Q: What does HSE06 on r²SCAN+rVV10 geometries give for an SnS-type monolayer of Ge2SSe (Ge and S above, Ge and Se below) (relaxed from a polar start) (remark: not checked against measurements; another form is lower than the polar one)?
A: The in-plane 2D polarization is 520 pC/m, the electrostatic potential step (vacuum above minus below) is 0.013 V and the effective charge of a metal atom over its polar displacement is 4.2 e.